Simulation summary

With r²SCAN+rVV10, we obtain for CdSn2As2 (F222) a crystal density of 5.66 g/cm^3, an energy above the convex hull of competing phases of 28 meV per atom, a crystal binding energy relative to isolated atoms of 2.99 eV atom⁻¹ and a Fermi-level density of states of 0.01 per eV per atom.

With DFT (r2SCAN), we obtain for SrBr2 (P4/n) a crystal density of 4.20 g/cm^3, an energy above the convex hull of competing phases of -829 meV per atom and a crystal binding energy relative to isolated atoms of 3.91 eV atom⁻¹. Experiment gives SrBr2 (P4/n) a density of 4.2 g/cm³ (297 K) and a cohesive energy of 3.83 eV per atom (heats of formation).

Calculations on TiInC (P3m1) with DFT (r2SCAN) yield a crystal density of 6.21 g/cm^3, an energy above the convex hull of competing phases of 474 meV per atom, a crystal binding energy relative to isolated atoms of 5.08 eV atom⁻¹ and a Fermi-level density of states of 0.30 per eV per atom.

With r²SCAN+rVV10, we obtain for Zn$_2$SnSb$_2$Te (R3m, No. 160) a crystal density of 5.71 g/cm^3, an energy above the convex hull of competing phases of 48 meV per atom, a crystal binding energy relative to isolated atoms of 2.67 eV atom⁻¹ and a Fermi-level density of states of 0.08 per eV per atom.

With DFT (PBEsol), we obtain for LuMnC (P4$_2$/mmc, No. 131) a crystal density of 9.32 g/cm^3, an energy above the convex hull of competing phases of 172 meV per atom and a Fermi-level density of states of 0.60 per eV per atom.

With r²SCAN+rVV10, we obtain for PdCrSe3 (P21/m) a crystal density of 6.69 g/cm^3, an energy above the convex hull of competing phases of 34 meV per atom, a crystal binding energy relative to isolated atoms of 3.82 eV atom⁻¹ and a Fermi-level density of states of 0.34 per eV per atom.

Calculations on Ti2Mn2FeSb (P-3m1) with DFT (r2SCAN) yield a crystal density of 7.01 g/cm^3, a crystal binding energy relative to isolated atoms of 4.03 eV atom⁻¹ and a Fermi-level density of states of 0.51 per eV per atom.

Calculations on Zr$_2$Be$_2$Te (P-6m2, No. 187) with DFT (r2SCAN) yield a crystal density of 6.10 g/cm^3, an energy above the convex hull of competing phases of 13 meV per atom, a crystal binding energy relative to isolated atoms of 4.81 eV atom⁻¹ and a Fermi-level density of states of 0.73 per eV per atom.

Calculations on Pt$_3$Ge$_5$ (C2/m, No. 12) with DFT (r2SCAN) yield a crystal density of 10.93 g/cm^3, an energy above the convex hull of competing phases of 44 meV per atom, a crystal binding energy relative to isolated atoms of 4.89 eV atom⁻¹ and a Fermi-level density of states of 0.26 per eV per atom.

With r²SCAN+rVV10, we obtain for In$_2$UO$_6$ (P321, No. 150) a crystal density of 7.82 g/cm^3, an energy above the convex hull of competing phases of 42 meV per atom and a crystal binding energy relative to isolated atoms of 5.61 eV atom⁻¹.

With r²SCAN+rVV10, we obtain for LaAg3SnO5 (C2/m) a crystal density of 6.72 g/cm^3, an energy above the convex hull of competing phases of 112 meV per atom and a crystal binding energy relative to isolated atoms of 4.69 eV atom⁻¹.

Calculations on Ca$_2$Cu$_3$Mn$_3$Tc$_8$O$_{24}$ (P-4m2, No. 115) with r²SCAN+U yield a crystal density of 6.18 g/cm^3, an energy above the convex hull of competing phases of 48 meV per atom and a Fermi-level density of states of 0.15 per eV per atom.

Calculations on Ra$_3$Fe$_4$O$_9$ (Im-3, No. 204) with r²SCAN+U yield a crystal density of 5.78 g/cm^3 and an energy above the convex hull of competing phases of 56 meV per atom.

With DFT (r2SCAN), we obtain for BaNi$_3$Se$_4$ (P-1, No. 2) a crystal density of 6.02 g/cm^3, an energy above the convex hull of competing phases of 38 meV per atom and a crystal binding energy relative to isolated atoms of 4.08 eV atom⁻¹.

Calculations on MnRhZrO$_5$ (P2$_1$/c, No. 14) with r²SCAN+U yield a crystal density of 6.33 g/cm^3 and an energy above the convex hull of competing phases of 30 meV per atom.

With DFT (r2SCAN), we obtain for Y$_2$Cr$_3$Ge (C2, No. 5) a crystal density of 5.63 g/cm^3, an energy above the convex hull of competing phases of 279 meV per atom, a crystal binding energy relative to isolated atoms of 3.90 eV atom⁻¹ and a Fermi-level density of states of 0.72 per eV per atom.

Calculations on gadolinium scandate (Pnma, No. 62) with DFT (r2SCAN) yield a crystal density of 6.65 g/cm^3, an energy above the convex hull of competing phases of -6 meV per atom and a crystal binding energy relative to isolated atoms of 7.10 eV atom⁻¹. Experimentally, GdScO3 (Pnma) has a density of 6.638 g/cm³ (perovskite, from unit-cell volume).

With DFT (r2SCAN), we obtain for Cr$_5$Ge (C2/m, No. 12) a crystal density of 6.79 g/cm^3, an energy above the convex hull of competing phases of 26 meV per atom, a crystal binding energy relative to isolated atoms of 3.53 eV atom⁻¹ and a Fermi-level density of states of 0.37 per eV per atom.

Calculations on SrRh$_2$Se$_4$ (P2/c, No. 13) with DFT (r2SCAN) yield a crystal density of 6.35 g/cm^3, an energy above the convex hull of competing phases of 178 meV per atom, a crystal binding energy relative to isolated atoms of 4.12 eV atom⁻¹ and a Fermi-level density of states of 0.03 per eV per atom.

With r²SCAN+rVV10, we obtain for MgNb$_2$RuSe$_6$ (P-1, No. 2) a crystal density of 6.28 g/cm^3, an energy above the convex hull of competing phases of 41 meV per atom and a crystal binding energy relative to isolated atoms of 4.79 eV atom⁻¹.

With HSE06+D3, we obtain for Cu$_5$Se$_3$ (P4$_2$/mnm, No. 136) a crystal density of 7.12 g/cm^3.

With DFT (r2SCAN), we obtain for TiTa$_3$C (P2$_1$/m, No. 11) a crystal density of 13.16 g/cm^3, an energy above the convex hull of competing phases of 58 meV per atom, a crystal binding energy relative to isolated atoms of 7.62 eV atom⁻¹ and a Fermi-level density of states of 0.79 per eV per atom.

Calculations on DyVO4 (P4/nbm) with DFT (r2SCAN) yield a crystal density of 6.60 g/cm^3 and an energy above the convex hull of competing phases of 77 meV per atom.

Calculations on Ba$_3$RhAs$_3$ (C2/m, No. 12) with DFT (r2SCAN) yield a crystal density of 5.59 g/cm^3, an energy above the convex hull of competing phases of 38 meV per atom, a crystal binding energy relative to isolated atoms of 4.05 eV atom⁻¹ and a Fermi-level density of states of 0.35 per eV per atom.

With DFT (r2SCAN), we obtain for Mn$_4$N$_3$ (P4/nmm, No. 129) a crystal density of 6.11 g/cm^3, an energy above the convex hull of competing phases of 9 meV per atom, a crystal binding energy relative to isolated atoms of 4.47 eV atom⁻¹ and a Fermi-level density of states of 0.28 per eV per atom.

With r²SCAN+rVV10, we obtain for Nb$_3$S$_4$ (Pnnm, No. 58) a crystal density of 5.52 g/cm^3, an energy above the convex hull of competing phases of 35 meV per atom, a crystal binding energy relative to isolated atoms of 5.94 eV atom⁻¹ and a Fermi-level density of states of 0.34 per eV per atom.

With DFT (r2SCAN), we obtain for NaLaRu$_4$As$_4$ (P4/mmm, No. 123) a crystal density of 7.67 g/cm^3, an energy above the convex hull of competing phases of 9 meV per atom, a crystal binding energy relative to isolated atoms of 4.81 eV atom⁻¹ and a Fermi-level density of states of 0.33 per eV per atom.

Calculations on Cu$_9$Ge$_7$Mo$_4$Te$_{20}$ (P-1, No. 2) (nonmagnetic calculation) with r²SCAN+rVV10 yield a crystal density of 6.47 g/cm^3, a crystal binding energy relative to isolated atoms of 3.60 eV atom⁻¹ and a Fermi-level density of states of 0.138 per eV per atom.

With r²SCAN+rVV10, we obtain for La$_2$GeTe$_4$ (P2$_1$/m, No. 11) a crystal density of 5.65 g/cm^3, an energy above the convex hull of competing phases of 102 meV per atom and a crystal binding energy relative to isolated atoms of 4.52 eV atom⁻¹.

With DFT (r2SCAN), we obtain for Ba$_2$MoS$_4$ (Pnma, No. 62) a crystal density of 4.21 g/cm^3 and a crystal binding energy relative to isolated atoms of 4.72 eV atom⁻¹.

With r²SCAN+U, we obtain for BaU$_2$O$_6$ (Pbcn, No. 60) a crystal density of 7.78 g/cm^3 and an energy above the convex hull of competing phases of 56 meV per atom.

Calculations on FeCo$_2$Rh$_2$ (P4/m, No. 83) with DFT (r2SCAN) yield a crystal density of 9.99 g/cm^3, an energy above the convex hull of competing phases of 88 meV per atom, a crystal binding energy relative to isolated atoms of 5.02 eV atom⁻¹ and a Fermi-level density of states of 0.80 per eV per atom.